Compound, Space group, Theory, Activation energy for chlorine migration by the vacancy mechanism along the most favourable path [eV]
NdAgCl4, P3, "r²SCAN+rVV10 (on a learned potential's structures, which DFT didn't relax again where its forces were small, with any size correction from that potential's own relaxations)", 0.43